Computed values

Q: What does WC give for SrYAuS3 (space group P21/m) (remark: doubtful: it includes the strain energy of another functional's geometry)?
A: The formation enthalpy is -1.6 eV/atom.

Q: What does PET-OMAD-S (machine-learned potential) give for Ga12Hf (space group Fm-3m)?
A: The formation enthalpy is 0.3 eV/atom.

Task: estimate the MACE-MPA-0 (machine-learned potential) result for CdCa3 (space group Cmcm).
Answer: formation enthalpy -0.2 eV/atom

Q: What does rev-vdW-DF2 give for ZnN3 (space group P2_1/c) (fixed HgN3 cell) (remark: doubtful: a control may not isolate what it is meant to, or may not be quite as described)?
A: The calculated band gap is 2.5 eV.

Q: What does r2SCAN give for Sr2MgPBi (space group P4/mmm)?
A: The DOS near EF (about ±0.2 eV) is 0.069 states/eV per atom.

Task: estimate the PBEsol result for Co3Rh (space group P-6m2).
Answer: formation enthalpy 0.1 eV/atom

Task: estimate the r2SCAN result for barium metatitanate (space group Pm-3m) (12 GPa).
Answer: isotropic shear modulus μ (Hill approximation) 140.6 GPa, aggregate Young's modulus Y (VRH) 350.8 GPa, elastic stiffness coefficient c11 407.6 GPa, elastic stiffness coefficient c12 143.9 GPa and elastic stiffness coefficient c44 146.7 GPa
In experiments on BaTiO3 (cubic, Pm-3m) at ambient pressure, the Young's modulus is 120 GPa (ceramic, above Tc), the C11 is 214 GPa, the C12 is 140 GPa and the C44 is 119 GPa. In experiments on BaTiO3 (tetragonal, P4mm) at ambient pressure, the shear modulus is 67 GPa (polycrystal, 293 K).

Q: What does OFR2 give for lithium hexafluoromolybdate(IV) (space group P312) (-1.5% biaxial (0001) strain at constant perpendicular cell length) (remark: doubtful: the cell isn't fully relaxed)?
A: The DOS near EF (about ±0.2 eV) is 0.835 states/eV per atom, the DOS spin polarization near EF is 100 %, the largest local magnetic moment (spin contribution) is 1.695 μ_B, the strain energy per atom is 2.800 meV/atom and the mean in-plane stress σ∥ (positive = tensile) is -2.155 GPa.

Task: estimate the MACE-MPA-0 (machine-learned potential) result for Ru5V (space group Cmmm).
Answer: lowest zone-centre optic mode frequency (negative when imaginary) 112.0 cm-1

Task: estimate the r2SCAN result for Re8V (space group I4/mmm).
Answer: formation enthalpy 0.1 eV/atom

Task: estimate the PET-OMat-S (machine-learned potential) result for ZnCdSn2Se4 (space group I-42m).
Answer: cell volume per atom 32 Å3/atom

Q: What does PET-OMat-S (machine-learned potential) give for Y4As3Bi (space group Cmmm)?
A: The cell volume per atom is 26 Å3/atom.

Q: What does PET-OMat-S (machine-learned potential) give for BiAsTe3 (space group P2_1/m)?
A: The formation enthalpy is -0.1 eV/atom.

Task: estimate the PET-OMat-S+D3(BJ) (machine-learned potential) result for C17H10FN3O2 (space group P-1) (1.5 GPa).
Answer: lowest zone-centre optic mode frequency (negative when imaginary) 38.04 cm-1

Task: estimate the HSE06+BSE result for Hf2PbBaO6 (space group Fm-3m).
Answer: BSE refractive index at 589 nm 2.460

Q: What does HSE06 give for Na2AsGeH (space group P2_1/m)?
A: The calculated direct band gap is 1.238 eV.